Calculated properties

Calculations on ZnNiH3 (Pm-3m) with PBEsol yield an electronic DOS in a window of about ±0.2 eV centered on the Fermi energy of 0.281 states/eV per atom. Calculations on Tl3In2Cl2Br3 (Cm) (+2.4% biaxial strain in the (001) plane) with r2SCAN yield a mean atomic volume of 35.6 A^3/atom. With HSEsol+SOC, we obtain for Zn4STe3 (I-42m) a calculated bandgap energy of 1.96 eV. With HSE06, we obtain for RbLi2F3 (Immm) (at the lattice parameters of KLi2F3) a calculated minimum direct band gap of 9.897 eV. Calculations on AlInN2 (P-4m2) with r²SCAN+D4 yield a static relative permittivity of 10.0. Calculations on La3RuZn2 (P4/mmm) ((001) biaxial strain, ε = -2.4%) with HISS yield an electronic DOS in a window of about ±0.2 eV centered on the Fermi energy of 0.765 states/eV per atom, a strain energy of 7.474 meV/atom and a half-trace of the in-plane stress tensor (compression negative) of -2.105 GPa. With HSE06, we obtain for defect chalcopyrite CdIn2Te4 (at 3 GPa) a calculated minimum direct band gap of 1.675 eV. In the lab, CdIn2Te4 (I-4) at ambient pressure shows a smallest direct gap of 1.25 eV. With PBEsol+DMFT, we obtain for VMoAs2 (P-3m1) a calculated bandgap energy of 0.00 eV. Calculations on CsRb2TlCl4 (P2/m) with PET-OMat-S (machine-learned potential) (remark: without LO-TO splitting) yield an ω_max(Γ) of 141 cm⁻¹. Calculations on Pb2WO5 (C2/c) with SOGGA yield an effective mass of electrons of 0.50 mₑ. With PBEsol, we obtain for CsRbHCl (R3m) ((0001) biaxial strain, ε = +0.8%) a calculated bandgap energy of 3.14 eV. Calculations on La2Cu2GeAl (P-6m2) with PBEsol yield a bulk modulus of 74 GPa. With LDA, we obtain for PdCu2In (P4/mmm) a mean atomic volume of 13.8 A^3/atom. Calculations on GeF4 (I-43m) (at 6 GPa) with SOGGA yield a calculated minimum direct band gap of 5.465 eV. Calculations on Ni5SiAs (P4/mmm) with HSEsol yield an electronic DOS in a window of about ±0.2 eV centered on the Fermi energy of 0.371 states/eV per atom. Calculations on Ag2CuSiS4 (I-4) with PBEsol (remark: without LO-TO splitting) yield an ω_max(Γ) of 482 cm⁻¹.